Computed values

According to HSE06, a substitutional vanadium impurity at the Si site complexed with a substitutional Mg impurity at the Si site in 4H-carborundum [P6$_{3}$mc, No. 186] (4H polytype, charge 0, spin 1/2, on the hexagonal site of Si and the quasi-cubic site of Si, about C1 symmetry, nucleus: Si with 4 C at 1.85 to 1.89 Å, 1.85 Å from the atom with the most spin, the higher in isotropic coupling's size of 2 such) (remark: the isotropic part lacks core polarization) has a principal ²⁹Si hyperfine value (smallest in size) of 26.0 MHz, a principal ²⁹Si hyperfine value (middle in size) of 30.4 MHz and a principal ²⁹Si hyperfine value (largest in size) of 31.9 MHz.
At the HSE06 level, Ga on Si's site next to a vacancy of Si in zinc-blende SiGe [F-43m] (an ordered alloy, charge 0, spin 1/2, about C1 symmetry, nucleus: Si with 4 Ge at 2.39 to 2.41 Å, 2.4 Å from the atom with the most spin) (remark: the isotropic part lacks core polarization) shows a principal ²⁹Si hyperfine value (smallest in size) of -2.88 MHz, a principal ²⁹Si hyperfine value (middle in size) of -5.19 MHz and a principal ²⁹Si hyperfine value (largest in size) of -17.7 MHz.
According to HSE06, Se at a substitutional site complexed with S at a substitutional site (Se$_{\mathrm{Si}}$–S$_{\mathrm{Si}}$) in diamond cubic elemental silicon [Fd$\bar{3}$m, No. 227] (charge +1, spin 1/2, about C3v symmetry, nucleus: Si with 4 Si at 2.35 to 2.37 Å, 3.79 Å from the atom with the most spin, mean of 6 alike) (remark: probably depends on the cell's size; sensitive to the k-mesh; the isotropic part lacks core polarization) has a principal ²⁹Si hyperfine value (smallest in size) of -12.5 MHz, a principal ²⁹Si hyperfine value (middle in size) of -13.2 MHz and a principal ²⁹Si hyperfine value (largest in size) of -14.5 MHz.
At the HSE06 level, Tc on Si's site in α-quartz SiO2 [P3221] (charge +1, spin 1, about C2 symmetry, nucleus: Si with 4 O at 1.59 to 1.67 Å, 3.21 Å from the atom with the most spin, mean of 2 alike) (remark: the isotropic part lacks core polarization) shows a principal ²⁹Si hyperfine value (smallest in size) of -6.23 MHz, a principal ²⁹Si hyperfine value (middle in size) of -6.57 MHz and a principal ²⁹Si hyperfine value (largest in size) of -9.54 MHz.
At the HSE06 level, a substitutional Mn impurity at the Hf site (Mn$_{\mathrm{Hf}}$) in hafnon (hafnium orthosilicate) (charge 0, spin 3/2, about C2v symmetry, nucleus: Si with 4 O at 1.63 to 1.64 Å, 3.68 Å from the atom with the most spin, mean of 2 alike) (remark: the isotropic part lacks core polarization) shows a principal ²⁹Si hyperfine value (smallest in size) of -3.09 MHz, a principal ²⁹Si hyperfine value (middle in size) of -3.12 MHz and a principal ²⁹Si hyperfine value (largest in size) of -4.42 MHz.
At the HSE06 level, a substitutional Pb impurity at the Si site (Pb$_{\mathrm{Si}}$) in β-trisilicon tetranitride [P6$_{3}$/m, No. 176] (charge -1, spin 1/2, about Cs symmetry, nucleus: Si with 4 N at 1.66 to 1.76 Å, 3.22 Å from the atom with the most spin, mean of 2 alike) (remark: this charge is never the stable one; the isotropic part lacks core polarization) shows a principal ²⁹Si hyperfine value (smallest in size) of 2.10 MHz, a principal ²⁹Si hyperfine value (middle in size) of 5.32 MHz and a principal ²⁹Si hyperfine value (largest in size) of 5.87 MHz.
According to HSE06, a substitutional Ta impurity at the Hf site complexed with a substitutional Si impurity at the Hf site (Ta$_{\mathrm{Hf}}$–Si$_{\mathrm{Hf}}$) in monoclinic hafnium dioxide [P2$_{1}$/c, No. 14] (charge 0, spin 1/2, about C1 symmetry, nucleus: Si with 3 O at 1.67 to 1.70 Å, part of the defect and with the most spin) (remark: the isotropic part lacks core polarization) has a principal ²⁹Si hyperfine value (smallest in size) of -1652 MHz, a principal ²⁹Si hyperfine value (middle in size) of -1653 MHz and a principal ²⁹Si hyperfine value (largest in size) of -1832 MHz.